DFT results

InTi$_2$NbB (P4/mmm, #123) / PET-OMat-S (machine-learned potential) / bulk modulus B$_0$ 136 GPa